{"compound": "Bi2La4Sn(310) slab", "space_group": "I-42d", "method": "r²SCAN+rVV10", "surface formation energy [J/m^2]": 0.96}
{"compound": "NiPdSn2", "space_group": "P21/m", "method": "r²SCAN", "net magnetic moment μ [Bohr magnetons per atom]": 0.00}
{"compound": "FeIn2S4", "space_group": "P-3m1", "method": "r²SCAN+rVV10", "shear modulus [GPa]": 17, "Young's modulus [GPa]": 45}
{"compound": "MgHg2Se2S", "space_group": "Cmc21", "method": "HSE06", "formation enthalpy [eV per atom]": -0.69}